Relaxed structures from a DFT study of NbAl3 (I4/mmm); D022 structure, in biaxial tension in (110)

They can include metastable forms, forms that only their symmetry keeps from distorting, and reference structures, such as a clean host or a free molecule. Many lattices were held, and may come from another functional.

The crystal (NbAl3), relaxed in r2SCAN with its biaxial tensile strain held at 0.8% and its other strains free:
{"group": "Fmmm", "cell": {"a": 5.408, "b": 5.463, "c": 8.641}, "sites": [["Al", "4b", 0, 0, 0.5], ["Al", "8f", 0.25, 0.25, 0.25], ["Nb", "4a", 0, 0, 0]]}

The crystal (NbAl3), relaxed in r2SCAN with its biaxial tensile strain held at 2% and its other strains free:
{"group": "Fmmm", "cell": {"a": 5.394, "b": 5.528, "c": 8.743}, "sites": [["Al", "4b", 0, 0, 0.5], ["Al", "8f", 0.25, 0.25, 0.25], ["Nb", "4a", 0, 0, 0]]}

The crystal (NbAl3), relaxed in r2SCAN with its biaxial tensile strain held at 4% and its other strains free:
{"group": "Fmmm", "cell": {"a": 5.371, "b": 5.636, "c": 8.915}, "sites": [["Al", "4b", 0, 0, 0.5], ["Al", "8f", 0.25, 0.25, 0.25], ["Nb", "4a", 0, 0, 0]]}

The crystal (NbAl3), relaxed in r2SCAN with its biaxial tensile strain held at 6% and its other strains free:
{"group": "Fmmm", "cell": {"a": 5.352, "b": 5.745, "c": 9.086}, "sites": [["Al", "4b", 0, 0, 0.5], ["Al", "8f", 0.25, 0.25, 0.25], ["Nb", "4a", 0, 0, 0]]}

The crystal (NbAl3), relaxed in r2SCAN with its biaxial tensile strain held at 8% and its other strains free:
{"group": "Fmmm", "cell": {"a": 5.334, "b": 5.853, "c": 9.258}, "sites": [["Al", "4b", 0, 0, 0.5], ["Al", "8f", 0.25, 0.25, 0.25], ["Nb", "4a", 0, 0, 0]]}

The crystal (NbAl3), relaxed in r2SCAN with its biaxial tensile strain held at 10% and its other strains free:
{"group": "Fmmm", "cell": {"a": 5.317, "b": 5.961, "c": 9.429}, "sites": [["Al", "4b", 0, 0, 0.5], ["Al", "8f", 0.25, 0.25, 0.25], ["Nb", "4a", 0, 0, 0]]}

The crystal (NbAl3), relaxed in r2SCAN with its biaxial tensile strain held at 12% and its other strains free:
{"group": "Fmmm", "cell": {"a": 5.302, "b": 6.07, "c": 9.601}, "sites": [["Al", "4b", 0, 0, 0.5], ["Al", "8f", 0.25, 0.25, 0.25], ["Nb", "4a", 0, 0, 0]]}

The crystal (NbAl3), relaxed in r2SCAN with its biaxial tensile strain held at 14% and its other strains free:
{"group": "Fmmm", "cell": {"a": 5.288, "b": 6.178, "c": 9.772}, "sites": [["Al", "4b", 0, 0, 0.5], ["Al", "8f", 0.25, 0.25, 0.25], ["Nb", "4a", 0, 0, 0]]}

The crystal (NbAl3), relaxed in r2SCAN with its biaxial tensile strain held at 16% and its other strains free:
{"group": "Fmmm", "cell": {"a": 5.274, "b": 6.287, "c": 9.944}, "sites": [["Al", "4b", 0, 0, 0.5], ["Al", "8f", 0.25, 0.25, 0.25], ["Nb", "4a", 0, 0, 0]]}

The crystal (NbAl3), relaxed in r2SCAN with its biaxial tensile strain held at 20% and its other strains free:
{"group": "Fmmm", "cell": {"a": 5.247, "b": 6.503, "c": 10.286}, "sites": [["Al", "4b", 0, 0, 0.5], ["Al", "8f", 0.25, 0.25, 0.25], ["Nb", "4a", 0, 0, 0]]}

The crystal (NbAl3), relaxed in r2SCAN with its biaxial tensile strain held at 22% and its other strains free:
{"group": "Fmmm", "cell": {"a": 5.236, "b": 6.612, "c": 10.458}, "sites": [["Al", "4b", 0, 0, 0.5], ["Al", "8f", 0.25, 0.25, 0.25], ["Nb", "4a", 0, 0, 0]]}

The crystal (NbAl3), relaxed in r2SCAN with its biaxial tensile strain held at 24% and its other strains free:
{"group": "Fmmm", "cell": {"a": 5.225, "b": 6.72, "c": 10.629}, "sites": [["Al", "4b", 0, 0, 0.5], ["Al", "8f", 0.25, 0.25, 0.25], ["Nb", "4a", 0, 0, 0]]}

The crystal (NbAl3), relaxed in r2SCAN with its biaxial tensile strain held at 18% and its other strains free:
{"group": "Fmmm", "cell": {"a": 5.26, "b": 6.395, "c": 10.115}, "sites": [["Al", "4b", 0, 0, 0.5], ["Al", "8f", 0.25, 0.25, 0.25], ["Nb", "4a", 0, 0, 0]]}

The crystal (NbAl3), relaxed in PBEsol with its biaxial tensile strain held at 0.8% and its other strains free:
{"group": "Fmmm", "cell": {"a": 5.398, "b": 5.453, "c": 8.64}, "sites": [["Al", "4b", 0, 0, 0.5], ["Al", "8f", 0.25, 0.25, 0.25], ["Nb", "4a", 0, 0, 0]]}

The crystal (NbAl3), relaxed in PBEsol with its biaxial tensile strain held at 2% and its other strains free:
{"group": "Fmmm", "cell": {"a": 5.383, "b": 5.518, "c": 8.742}, "sites": [["Al", "4b", 0, 0, 0.5], ["Al", "8f", 0.25, 0.25, 0.25], ["Nb", "4a", 0, 0, 0]]}

The crystal (NbAl3), relaxed in PBEsol with its biaxial tensile strain held at 4% and its other strains free:
{"group": "Fmmm", "cell": {"a": 5.361, "b": 5.626, "c": 8.914}, "sites": [["Al", "4b", 0, 0, 0.5], ["Al", "8f", 0.25, 0.25, 0.25], ["Nb", "4a", 0, 0, 0]]}

The crystal (NbAl3), relaxed in PBEsol with its biaxial tensile strain held at 6% and its other strains free:
{"group": "Fmmm", "cell": {"a": 5.341, "b": 5.734, "c": 9.085}, "sites": [["Al", "4b", 0, 0, 0.5], ["Al", "8f", 0.25, 0.25, 0.25], ["Nb", "4a", 0, 0, 0]]}

The crystal (NbAl3), relaxed in PBEsol with its biaxial tensile strain held at 8% and its other strains free:
{"group": "Fmmm", "cell": {"a": 5.323, "b": 5.842, "c": 9.257}, "sites": [["Al", "4b", 0, 0, 0.5], ["Al", "8f", 0.25, 0.25, 0.25], ["Nb", "4a", 0, 0, 0]]}

The crystal (NbAl3), relaxed in PBEsol with its biaxial tensile strain held at 10% and its other strains free:
{"group": "Fmmm", "cell": {"a": 5.307, "b": 5.951, "c": 9.428}, "sites": [["Al", "4b", 0, 0, 0.5], ["Al", "8f", 0.25, 0.25, 0.25], ["Nb", "4a", 0, 0, 0]]}

The crystal (NbAl3), relaxed in PBEsol with its biaxial tensile strain held at 12% and its other strains free:
{"group": "Fmmm", "cell": {"a": 5.291, "b": 6.059, "c": 9.6}, "sites": [["Al", "4b", 0, 0, 0.5], ["Al", "8f", 0.25, 0.25, 0.25], ["Nb", "4a", 0, 0, 0]]}

The crystal (NbAl3), relaxed in PBEsol with its biaxial tensile strain held at 14% and its other strains free:
{"group": "Fmmm", "cell": {"a": 5.278, "b": 6.167, "c": 9.771}, "sites": [["Al", "4b", 0, 0, 0.5], ["Al", "8f", 0.25, 0.25, 0.25], ["Nb", "4a", 0, 0, 0]]}

The crystal (NbAl3), relaxed in PBEsol with its biaxial tensile strain held at 16% and its other strains free:
{"group": "Fmmm", "cell": {"a": 5.263, "b": 6.275, "c": 9.942}, "sites": [["Al", "4b", 0, 0, 0.5], ["Al", "8f", 0.25, 0.25, 0.25], ["Nb", "4a", 0, 0, 0]]}

The crystal (NbAl3), relaxed in PBEsol with its biaxial tensile strain held at 20% and its other strains free:
{"group": "Fmmm", "cell": {"a": 5.238, "b": 6.491, "c": 10.285}, "sites": [["Al", "4b", 0, 0, 0.5], ["Al", "8f", 0.25, 0.25, 0.25], ["Nb", "4a", 0, 0, 0]]}

The crystal (NbAl3), relaxed in PBEsol with its biaxial tensile strain held at 22% and its other strains free:
{"group": "Fmmm", "cell": {"a": 5.23, "b": 6.6, "c": 10.457}, "sites": [["Al", "4b", 0, 0, 0.5], ["Al", "8f", 0.25, 0.25, 0.25], ["Nb", "4a", 0, 0, 0]]}

The crystal (NbAl3), relaxed in PBEsol with its biaxial tensile strain held at 24% and its other strains free:
{"group": "Fmmm", "cell": {"a": 5.219, "b": 6.708, "c": 10.628}, "sites": [["Al", "4b", 0, 0, 0.5], ["Al", "8f", 0.25, 0.25, 0.25], ["Nb", "4a", 0, 0, 0]]}

The crystal (NbAl3), relaxed in PBEsol with its biaxial tensile strain held at 18% and its other strains free:
{"group": "Fmmm", "cell": {"a": 5.251, "b": 6.383, "c": 10.114}, "sites": [["Al", "4b", 0, 0, 0.5], ["Al", "8f", 0.25, 0.25, 0.25], ["Nb", "4a", 0, 0, 0]]}

The crystal (NbAl3), relaxed in RPBE with its biaxial tensile strain held at 0.8% and its other strains free:
{"group": "Fmmm", "cell": {"a": 5.468, "b": 5.523, "c": 8.749}, "sites": [["Al", "4b", 0, 0, 0.5], ["Al", "8f", 0.25, 0.25, 0.25], ["Nb", "4a", 0, 0, 0]]}

The crystal (NbAl3), relaxed in RPBE with its biaxial tensile strain held at 2% and its other strains free:
{"group": "Fmmm", "cell": {"a": 5.452, "b": 5.589, "c": 8.853}, "sites": [["Al", "4b", 0, 0, 0.5], ["Al", "8f", 0.25, 0.25, 0.25], ["Nb", "4a", 0, 0, 0]]}

The crystal (NbAl3), relaxed in RPBE with its biaxial tensile strain held at 4% and its other strains free:
{"group": "Fmmm", "cell": {"a": 5.429, "b": 5.698, "c": 9.027}, "sites": [["Al", "4b", 0, 0, 0.5], ["Al", "8f", 0.25, 0.25, 0.25], ["Nb", "4a", 0, 0, 0]]}

The crystal (NbAl3), relaxed in RPBE with its biaxial tensile strain held at 6% and its other strains free:
{"group": "Fmmm", "cell": {"a": 5.409, "b": 5.808, "c": 9.2}, "sites": [["Al", "4b", 0, 0, 0.5], ["Al", "8f", 0.25, 0.25, 0.25], ["Nb", "4a", 0, 0, 0]]}

The crystal (NbAl3), relaxed in RPBE with its biaxial tensile strain held at 8% and its other strains free:
{"group": "Fmmm", "cell": {"a": 5.388, "b": 5.918, "c": 9.374}, "sites": [["Al", "4b", 0, 0, 0.5], ["Al", "8f", 0.25, 0.25, 0.25], ["Nb", "4a", 0, 0, 0]]}

The crystal (NbAl3), relaxed in RPBE with its biaxial tensile strain held at 10% and its other strains free:
{"group": "Fmmm", "cell": {"a": 5.374, "b": 6.027, "c": 9.548}, "sites": [["Al", "4b", 0, 0, 0.5], ["Al", "8f", 0.25, 0.25, 0.25], ["Nb", "4a", 0, 0, 0]]}

The crystal (NbAl3), relaxed in RPBE with its biaxial tensile strain held at 12% and its other strains free:
{"group": "Fmmm", "cell": {"a": 5.355, "b": 6.137, "c": 9.721}, "sites": [["Al", "4b", 0, 0, 0.5], ["Al", "8f", 0.25, 0.25, 0.25], ["Nb", "4a", 0, 0, 0]]}

The crystal (NbAl3), relaxed in RPBE with its biaxial tensile strain held at 14% and its other strains free:
{"group": "Fmmm", "cell": {"a": 5.344, "b": 6.246, "c": 9.895}, "sites": [["Al", "4b", 0, 0, 0.5], ["Al", "8f", 0.25, 0.25, 0.25], ["Nb", "4a", 0, 0, 0]]}

The crystal (NbAl3), relaxed in RPBE with its biaxial tensile strain held at 16% and its other strains free:
{"group": "Fmmm", "cell": {"a": 5.324, "b": 6.356, "c": 10.068}, "sites": [["Al", "4b", 0, 0, 0.5], ["Al", "8f", 0.25, 0.25, 0.25], ["Nb", "4a", 0, 0, 0]]}

The crystal (NbAl3), relaxed in RPBE with its biaxial tensile strain held at 20% and its other strains free:
{"group": "Fmmm", "cell": {"a": 5.298, "b": 6.575, "c": 10.415}, "sites": [["Al", "4b", 0, 0, 0.5], ["Al", "8f", 0.25, 0.25, 0.25], ["Nb", "4a", 0, 0, 0]]}

The crystal (NbAl3), relaxed in RPBE with its biaxial tensile strain held at 22% and its other strains free:
{"group": "Fmmm", "cell": {"a": 5.291, "b": 6.685, "c": 10.589}, "sites": [["Al", "4b", 0, 0, 0.5], ["Al", "8f", 0.25, 0.25, 0.25], ["Nb", "4a", 0, 0, 0]]}

The crystal (NbAl3), relaxed in RPBE with its biaxial tensile strain held at 24% and its other strains free:
{"group": "Fmmm", "cell": {"a": 5.28, "b": 6.794, "c": 10.763}, "sites": [["Al", "4b", 0, 0, 0.5], ["Al", "8f", 0.25, 0.25, 0.25], ["Nb", "4a", 0, 0, 0]]}

The crystal (NbAl3), relaxed in RPBE with its biaxial tensile strain held at 18% and its other strains free:
{"group": "Fmmm", "cell": {"a": 5.313, "b": 6.466, "c": 10.242}, "sites": [["Al", "4b", 0, 0, 0.5], ["Al", "8f", 0.25, 0.25, 0.25], ["Nb", "4a", 0, 0, 0]]}
